When an O atom (neighbours Ga at 1.83 Å (which has 4 O), Ga at 1.85 Å (4 O), In at 2.53 Å (6 O); 2.79 Å from the defect) at an O vacancy (charge +2; the missing O was bonded to 1 In and 3 Ga; nearest metals Ga at 1.8 Å, Ga at 2.3 Å, In at 2.8 Å, Ga at 3.2 Å and Ga at 3.5 Å) in amorphous In-Ga oxide (In:Ga = 1:2) (1 eV broadening, energy scale calibrated to ZnO's measured peak) is calculated with r2SCAN with a full core hole (remark: not checked against measurements; a learned potential made the glass), the peak cross-section of the O K-edge absorption (1st of 2 peaks) is 1.03 Mb and the peak cross-section of the O K-edge absorption (2nd of 2 peaks) is 0.95 Mb. We ran r2SCAN on an O atom (bonded to 3 In; 3.75 Å from the defect) at interstitial H (charge -1; as H on metal; nearest metals In at 1.8 Å, In at 2.1 Å, In at 2.8 Å, In at 3.1 Å and In at 3.2 Å) in amorphous In-Zn oxide (In:Zn = 5:1) (remark: such values missed their lab check; a learned potential made the glass; usually not the lowest form at this charge) and found that its quadrupole coupling C_Q of ¹⁷O is 4.84 MHz and its field-gradient asymmetry η is 0.35. When Ir(CH2CHCH2)* + O* -> Ir* + CH2CH(CH2)O* on iridium(100) is calculated with rev-vdW-DF2 (remark: this method missed its lab check; the saddle is only one stage's, and another may be higher; DFT didn't follow the whole path; an earlier saddle may be higher), the activation barrier from the separately adsorbed reactants is 1.27 eV. When the Li–La complex (Li(i)–La(Hf)) in monoclinic HfO2 (charge +1, spin 1/2, about C1 symmetry, nucleus: La with 7 O at 2.23 to 2.47 Å, part of the defect, 4.44 Å from the atom with the most spin) is calculated with HSE06 (remark: the isotropic part lacks core polarization), the principal ¹³⁹La hyperfine value (smallest in size) is 43.1 MHz, the principal ¹³⁹La hyperfine value (middle in size) is 43.5 MHz and the principal ¹³⁹La hyperfine value (largest in size) is 105 MHz. We ran transition-state theory on rev-vdW-DF2//r2SCAN+rVV10 on the reaction Si-H* + Si3H8 → Si-SiH2(SiH3)* + SiH4 (ligand exchange on a hydrogen-ended surface) on (2×1) dimer reconstruction of silicon (100) bearing one chemisorbed hydrogen atom on each dimer atom (A_cell = 1.18 nm²) (remark: not checked against measurements) and found that its log10 of the rate constant of crossing the barrier in s⁻¹ (from the adsorbed state, 300 °C) is -6.5 and its log10 of the rate constant of crossing the barrier in s⁻¹ (from the adsorbed state, 400 °C) is -3.8. We ran PBEsol on HSE06 geometries on the H–La complex (H(i)–La(Zr)) in zircon-type O4SiZr (charge +1, spin 1/2, about C1 symmetry, nucleus: O with 1 Si at 1.67 Å and 2 Zr at 2.24 to 2.29 Å, 2.4 Å from the atom with the most spin) (remark: this charge is never the stable one) and found that its isotropic ¹⁷O hyperfine coupling a is -22.7 MHz, its axial ¹⁷O hyperfine coupling b (A∥ = a + 2b) is -40.0 MHz, its quadrupole coupling eQVzz/h of ¹⁷O is -2.20 MHz and its net spin on the atom (in its Voronoi cell) is 0.258 electrons. When the ligand transfer F* + SiCl2(CH3)2 → Cl* + SiFCl(CH3)2, which hands Cl to the added Ga atom (originally bonded to 6 F) on GaF3(01-12) with an extra GaF3 formula unit (2.01 nm² slab cell) is calculated with RPBE//r2SCAN+rVV10 (remark: not checked against measurements; the product has a lower form), the reaction energy (from the separated reactants to the separated products) is -0.40 eV. When a substrate-free layer, 0.62 nm thick, parallel to the (110) plane of Al2Sc intermetallic in Fd-3m (5 atomic planes, both outermost planes Al, [1-10] transport at 300 K) is calculated with PBEsol on rescaled r2SCAN geometries (remark: not checked against measurements; functionals differ widely on its moments), the ballistic conductance per width is 4.99 G₀/nm, the ballistic conductance per cross-sectional area is 0.622 ×10¹⁵ S/m², the ratio to the bulk's ballistic conductance per area is 1.14 and the ratio to the bulk's conductivity (at the same constant relaxation time) is 1.08. When the reaction Al(CH3CH(CH2)CH3)Cl* → AlCl* + CH3CH(CH2)CH3* on η2-CuAl(001) is calculated with non-spin-polarized r2SCAN+rVV10//rev-vdW-DF2 in VASP (remark: the same calculation in rev-vdW-DF2 missed its lab check; these minima needn't be the lowest), the forward barrier from the local minimum just before the transition state is 0.604 eV and the reverse barrier from the local minimum just after the transition state is 0.578 eV. We ran LAK ΔSCF on r2SCAN geometries on an O atom (neighbours In at 2.02 Å (which has 5 O), In at 2.16 Å (5 O), In at 2.24 Å (4 O); 3.88 Å from the defect) at an O vacancy holding one H (charge -1; as H on metal; the missing O was bonded to 3 In and 1 Ga; nearest metals Ga at 1.8 Å, In at 2.2 Å, In at 2.4 Å, In at 2.5 Å and Ga at 3.4 Å) in amorphous In-Ga-Zn-O (In:Ga:Zn = 2:1:2) (remark: not checked against measurements; a learned potential made the glass; it may ionize in a larger cell; metals trap two of the electrons, and in HSE06 such forms are almost never as stable as charge +1; without the cell's charged background, about 0.2 eV higher per unit of positive charge) and found that its core-level O 1s binding-energy shift (relative to its element's mean in the defect-free film) is -0.85 eV. When the band of the Si-O stretch of O bonded to Mo and Si (mixed with the bend of OH bonded to Si; one mode per cell) at the reacting site before the step O-Mo(NMe2)3* → O-MoH(NMe2)2* + MeN=CH2 (earlier: Mo(NMe2)4 binds at O-H and loses NMe2 as HNMe2) on Q³ α-cristobalite SiO2(101) surface (4.9 SiOH nm⁻²) (1.6 nm² per periodic cell) is calculated with r2SCAN+rVV10, the mean length of the stretching bonds is 1.597 Å, the Cartesian force constant between the bond's two atoms (along the bond) is 27.3 eV/Å² and the share of the named motion in the band is 39 %. We ran r2SCAN-D4/SMD//B3LYP-D4 with no outer waters on the aqueous conversion of [Sn(C10H12N2O8)(H2O)2] (square antiprismatic, singlet, ligand bound by 2 amine N and 4 carboxyl O) to [Sn(C10H12N2O8)(H2O)] (pentagonal bipyramidal, singlet, ligand bound by 2 amine N and 4 carboxyl O) (balanced by liquid water; ligand, in any protonation state: ethylenediaminetetraacetate) (remark: not checked against measurements) and found that its standard Gibbs energy change at 25 °C is -18.0 kJ/mol. When interstitial Si near the interface of HfO2/SiO2 on Si(001) (2.5 Å into the amorphous HfO2 from interface 2, the first interface of SiO2 with HfO2, bonded to 1 Hf + 3 O at charge +2, bonded to 1 Hf + 3 O at charge 0) is calculated with HSE06 (remark: one site in one model; includes a wider rearrangement of the stack; not converged with the cell's size; this method missed its lab check), the effective correlation energy U (charge +1) is -0.61 eV. When interstitial Si (Si(i)) diffusion in zincblende BN (path: the lowest for long-range travel, charge 0) is calculated with r2SCAN (remark: not checked against measurements), the migration barrier is 5.79 eV, the migration volume (positive if pressure raises the barrier) is 2.8 Å³, the slope of the migration barrier with tensile biaxial strain in the (001) plane (minimum over orientations) is -152 meV/%, the slope of the migration barrier with tensile biaxial strain in the (001) plane (maximum over orientations) is -84 meV/%, the slope of the migration barrier with tensile strain under uniaxial stress along [110] (minimum over orientations) is -506 meV/% and the slope of the migration barrier with tensile strain under uniaxial stress along [110] (maximum over orientations) is 353 meV/%. We ran r2SCAN on an O atom (bonded to 1 In and 2 Ga; 3.79 Å from the defect) at interstitial H (charge +1; as a hydroxyl; nearest metals Ga at 2.3 Å, Ga at 2.4 Å, In at 2.8 Å, Ga at 2.9 Å and In at 3.0 Å) in amorphous In-Ga-Zn-O (In:Ga:Zn = 1:2:1) (remark: not checked against measurements; a learned potential made the glass; includes a lasting rearrangement of the glass; without the cell's charged background, about 0.2 eV higher per unit of positive charge; with the core hole its sign may differ) and found that its initial-state O 1s binding-energy shift (relative to its element's mean in the defect-free film) is -0.27 eV and its initial-state O 1s binding-energy shift (relative to the same atom without the defect) is 0.03 eV. When an O atom (bonded to 2 In and 1 Zn; 2.90 Å from the defect) at an O vacancy with one H 2.5 Å away (charge -1; as H on metal; the missing O was bonded to 2 In and 2 Zn; the metals nearest to the vacant site are In at 1.7 Å, Zn at 1.8 Å, In at 2.1 Å, Zn at 2.3 Å and Ga at 3.4 Å) in amorphous InGaZnO4 with a low mass density of 5.24 g cm⁻³ is calculated with HSE06 on r2SCAN geometries (remark: such values missed their lab check; a learned potential made the glass; it may ionize in a larger cell; metals trap two of the electrons, and in HSE06 such forms are almost never as stable as charge +1), the quadrupole coupling C_Q of ¹⁷O is 6.15 MHz. When Sc(N(CH3)2)3(g) + H(g) → Sc(CH3NCH2)(N(CH3)2)2(g) + H2(g) is calculated with ωB97X-D3(BJ), the reaction entropy at 298 K and 1 bar is 30.1 J/(mol K) and the zero-point contribution to the reaction enthalpy is -7.7 kJ/mol. When an additional Ir atom in BPSG containing three B and two P atoms for every 14 Si atoms (charge state q = +3, electron chemical potential at midgap, average over the cells' most stable sites) is calculated with PBEsol on r2SCAN geometries (remark: not checked against measurements; the glass is a bond-switching model), the solution energy (against bulk Ir) is 10.35 eV and the solution energy (against a free Ir atom) is 1.97 eV. When the oxygen vacancy with added NH near the interface of amorphous SiO2 on β-Ga2O3(-201) (interface 1, 1.0 Å deep in β-Ga2O3) is calculated with HSE06 (remark: one site in one model; the passivant doesn't stay bonded at the defect; not checked against measurements), the binding energy (positive if bound) relative to a free NH radical (charge +2 before and after) is 2.07 eV, the binding energy (positive if bound) relative to a free NH radical (charge +1 before and after) is 5.09 eV, the binding energy (positive if bound) relative to a free NH radical (charge 0 before and after) is 7.33 eV, the binding energy (positive if bound) relative to a free NH radical (Fermi level at mid-gap of β-Ga2O3) is 4.18 eV and the binding energy (positive if bound) relative to a free NH radical (Fermi level at the CBM of β-Ga2O3) is 7.33 eV. When the reaction Cu(CF3C(O)CC(CF3)O)(cod)* → Cu(cod)* + CF3C(O)CC(CF3)O* on Al-terminated θ-CuAl2(001) (cod: 1,5-cyclooctadiene) is calculated with harmonic transition-state theory on r2SCAN+rVV10//rev-vdW-DF2 (remark: the same calculation in rev-vdW-DF2 missed its lab check on barriers), the log10 of the forward rate constant in s⁻¹ (200 °C) is 10.2, the log10 of the forward rate constant in s⁻¹ (300 °C) is 10.6, the log10 of the forward rate constant in s⁻¹ (400 °C) is 10.9 and the log10 of the backward rate constant in s⁻¹ (300 °C, per site at unit coverages) is 5.0. When an O atom (bonded to 2 In and 1 Ga at 1.85 to 2.14 Å) in amorphous InGaO_x (In/Ga = 3/1) (quenched structure 5, no defects) is calculated with r2SCAN with semicore states (remark: such values missed their lab check; a learned potential made the glass), the quadrupole coupling C_Q of ¹⁷O is 5.57 MHz. When the Zr_Si defect in the topmost plane of the Si-terminated (011) surface of IrSi (axis convention b < a < c) is calculated with RPBE on rescaled rev-vdW-DF2 geometries (remark: the same calculation in rev-vdW-DF2 missed its lab check on pure metals), the substitution energy (Zr taken from solid Zr, Si returned to solid Si) is -0.07 eV. We ran r2SCAN on bismuth at the coincidence-lattice interface of molybdenum (110) with the titanium-terminated (111) face of TiN (one solute atom per 0.98 nm², with TiN strained 0.2% and -2.7% to fit a 14:13 surface-cell match at 0.8° rotation) (remark: not checked against measurements; an idealized interface, with no sites tried inside the TiN) and found that its segregation energy from a substitutional site in bulk Mo (negative if bound) (most stable site) is -1.21 eV. When interstitial As in ScAl7N8 in Cm (an ordered alloy) is calculated with HSE06 (remark: a lower state may be missing; not converged with the cell's size; this method missed its lab check on levels), the zero phonon line (hole capture at charge -1) is 3.11 eV, the relaxation energy (hole capture at charge -1) is 0.65 eV, the mean phonon energy (hole capture at charge -1) is 73 meV, the lower bound on the Huang Rhys factor (hole capture at charge -1) is 8.8, the classical barrier to nonradiative capture (hole capture at charge -1) is 2.34 eV and the emission peak if radiative (hole capture at charge -1) is 2.46 eV. When an In atom (bonded to 5 O and 1 H; to 6 O without the defect; 2.06 Å from the defect) at interstitial H (charge -1; as H on metal; nearest metals In at 1.8 Å, In at 2.1 Å, Ga at 2.7 Å, Ga at 2.8 Å and In at 3.2 Å) in amorphous In-Ga-Zn-O (In:Ga:Zn = 2:3:1) is calculated with r2SCAN (remark: such values missed their lab check, which had only other elements; a learned potential made the glass; the structure isn't a minimum in HSE06; usually not the lowest form at this charge; includes a lasting rearrangement of the glass), the quadrupole coupling C_Q of ¹¹⁵In is 190 MHz and the field-gradient asymmetry η is 0.83. We ran a mean-field microkinetic model on rev-vdW-DF2 (worse than guessing on published processes) on thermal Rh ALD (Rh(acac)(cod) + O3) on Rh(100) (doses: 10 Pa for 2 s then 100 Pa for 10 s, with 5 s purges, acac: acetylacetonate, cod: 1,5-cyclooctadiene) (remark: this model missed its lab check; the model has no sink for the precursor's carbon, so any that stays limits growth; saturation is unsure, as dense layers rebuild the surface; self-limited growth) and found that its net Rh growth per cycle (200 °C) is 1.3 atoms/nm², its net Rh growth per cycle (300 °C) is 1.1 atoms/nm² and its net Rh growth per cycle (400 °C) is 1.1 atoms/nm². When Cl on O's site in rutile SnO2 in P42/mnm (charge +1, no free-carrier scattering, 1e20 defects/cm³) is calculated with HSE06 (partly with r2SCAN force constants) + T-matrix and Boltzmann transport (remark: the same calculation in r2SCAN missed its lab check on dopants that give free carriers; the defect's scattering is probably a little low; rough, as an atom is too loosely held to be harmonic), the mean phonon-defect scattering rate (1.5 THz) is 1.2 ns⁻¹, the mean phonon-defect scattering rate (2 THz) is 2.6 ns⁻¹, the mean phonon-defect scattering rate (3 THz) is 45 ns⁻¹, the mean phonon-defect scattering rate (4 THz) is 41 ns⁻¹, the mean phonon-defect scattering rate (6 THz) is 56 ns⁻¹ and the mean phonon-defect scattering rate (8 THz) is 75 ns⁻¹. We ran r2SCAN on a Ga atom (neighbours O at 1.83, 1.90, 2.00 and 2.00 Å; nearest metal Ga at 2.83 Å; 2.13 Å from the defect) at an O vacancy (charge +1; the missing O was bonded to 3 Ga; nearest metals Ga at 1.6 Å, Ga at 2.1 Å, Ga at 2.2 Å, Ga at 3.1 Å and Zn at 3.3 Å) in amorphous GaZnO_x (Ga/Zn = 2/1) (remark: a learned potential made the glass; this form is never the stable one in HSE06) and found that its net s spin on the atom (in its PAW sphere) is 0.014 electrons, its net p spin on the atom (in its PAW sphere) is 0.034 electrons and its net d spin on the atom (in its PAW sphere) is 0.014 electrons. We ran binary-encounter-Bethe (BEB) theory on G0W0 levels//ωB97X-D3(BJ) on gaseous CFBr2 (name: dibromofluoromethyl radical) (remark: not checked against measurements) and found that its electron energy at the peak of the ionization cross section is 72 eV. When the band of the scissor of SH2 bonded to Zn (the higher in wavenumber of 2 such; one mode per cell) at the reacting site after the step S-H* + SiMe3(NMe2) → S-SiMe3* + HNMe2 on zinc-blende ZnS(110), with one H2S for each top Zn, a third of them split into SH and H (1.2 nm² cell) is calculated with PBEsol (remark: the product may have lower forms), the harmonic wavenumber is 1110 cm-1. We ran CCSD(T)//ωB97X-D3(BJ) on the gas-phase dissociative electron attachment e⁻ + SiF2(OSiMe3) → SiF2 + OSiMe3⁻ (remark: not checked against measurements) and found that its thermochemical threshold energy at 0 K is 0.71 eV. When the P–N complex (P(Si)–N(O)) in hafnon (HfO4Si) (charge +1, spin 1/2, about Cs symmetry, nucleus: O with 1 Si at 1.63 Å and 2 Hf at 2.11 to 2.31 Å, 2.8 Å from the atom with the most spin, mean of 2 alike) is calculated with DD-PBE0 on HSE06 geometries (remark: the sign means little, as η is near 1), the quadrupole coupling eQVzz/h of ¹⁷O is -2.82 MHz.